Computed values

At the r2SCAN meta-GGA level, the (110) surface plane of CrMn3V4 (P4/mmm) (film 4.0 angstroms in thickness) shows a specific surface energy of 3.34 J m-2.